First-principles data

InGaZnO₄ in a low-density amorphous state at 4.75 g/cm³, H atom (of a hydroxyl; nearest O at 0.979 and 1.98 Å; its O has In at 2.12 Å (which has 5 O), In at 2.40 Å (5 O)) at interstitial H (charge +1; as a hydroxyl; nearest metals In at 2.6 Å, In at 2.6 Å, In at 3.0 Å, Ga at 3.0 Å and Zn at 3.3 Å) / DFT-r2SCAN (remark: such values missed their lab check, which had only other elements; a learned potential made the glass) / electric quadrupole coupling constant C_Q of the ²H nucleus 0.255 MHz / asymmetry parameter η of the electric field gradient tensor 0.05